Computed values

* 4H-SiC(1-100)/SiO2 interface structure, Si atom (bonded to 4 C at 1.84 to 1.93 Å; 2.1 Å from the defect's centre; 1.1 Å into the 4H-SiC from the interface) at interstitial H (charge -1; 1.7 Å into the 4H-SiC from the interface) in a stack: r2SCAN ΔSCF on HSE06 geometries (remark: atoms' shifts narrowly missed their lab check; one small model of the interface; the frozen core made Si's shifts 12% too large in test molecules) Si 2p binding energy shift with respect to the same atom without the defect -0.53 eV